Computed values

FrRb<sub>2</sub>SbTe<sub>4</sub> (I-42m) by DFT-PBEsol => calculated E<sub>g</sub>^dir 0.539 eV
AgInSn (F-43m) by DFT (r2SCAN) => near-Fermi-level density of states (DOS, window half-width ≈ 0.2 eV) 0.378 states/eV per atom, ⟨v<sub>F</sub>⟩ 12.06 10⁵ m/s, Hill-averaged shear modulus G<sub>H</sub> 13.35 GPa, isotropic Young's modulus in the Voigt–Reuss–Hill (VRH) scheme 37.39 GPa, elastic stiffness coefficient c<sub>11</sub> 77.33 GPa, elastic stiffness coefficient c<sub>12</sub> 54.67 GPa
IrRh<sub>3</sub> (P6<sub>3</sub>/mmc) by PET-OMat-S (machine-learned potential) => mean atomic volume 14.2 Å3/atom
C3H9ClGe (P21/m), at 4 GPa by GLLB-SC => average electron effective mass 1.45 m_0
CuLa<sub>4</sub>O<sub>7</sub> (C2/m) by DFT (r2SCAN) => enthalpy of formation -3.28 eV/atom
BiIn<sub>4</sub>Sb<sub>3</sub>Sn<sub>4</sub> (Pm) by PET-MAD-S 1.6 (machine-learned potential) => mean atomic volume 30.1 Å3/atom
Ge<sub>3</sub>S<sub>2</sub>Sn<sub>2</sub>Te<sub>3</sub> (R3m) by PET-OMat-S (machine-learned potential) => mean atomic volume 27.2 Å3/atom
ReTa<sub>2</sub> (I4/mmm), using the Ta<sub>2</sub>Cr cell parameters by hybrid DFT (HSE06) => near-Fermi-level density of states (DOS, window half-width ≈ 0.2 eV) 0.262 states/eV per atom, ⟨v<sub>F</sub>⟩ 9.363 10⁵ m/s, Hill-averaged shear modulus G<sub>H</sub> 169.4 GPa, isotropic Young's modulus in the Voigt–Reuss–Hill (VRH) scheme 434.7 GPa, elastic stiffness coefficient c<sub>11</sub> 606.5 GPa, elastic stiffness coefficient c<sub>12</sub> 203.9 GPa
S<sub>2</sub>SeY<sub>2</sub> (R-3m) by rev-vdW-DF2 => crystallographic density D<sub>x</sub> 4.068 g/cm3, average nearest-neighbor distance 2.702 angstrom, a-axis length 4.046 angstrom, lattice constant c 27.71 angstrom, average distance from the Y site to its 6 nearest neighbors 2.816 angstrom
C2H6Hg (P21/c), +3.38% shear strain between [001] and [010] by HLE17 (remark: doubtful) => reciprocal of the direction-averaged inverse hole effective mass 3.168 m_0
FeB-type BMn, 90° magnetic spiral by DFT (LDA) (remark: doubtful: it includes the strain energy of another functional's geometry) => relative total energy (ferromagnetic start = 0) 36.15 meV per Mn atom
Ga4PBi3 (R3m) by PET-MAD-S 1.6 (machine-learned potential) => Hill-averaged shear modulus G<sub>H</sub> 27.48 GPa, isotropic Young's modulus in the Voigt–Reuss–Hill (VRH) scheme 69.09 GPa, elastic stiffness coefficient c<sub>11</sub> 86.02 GPa, elastic stiffness coefficient c<sub>12</sub> 29.85 GPa, elastic stiffness coefficient c<sub>13</sub> 24.16 GPa, elastic stiffness coefficient c<sub>33</sub> 98.82 GPa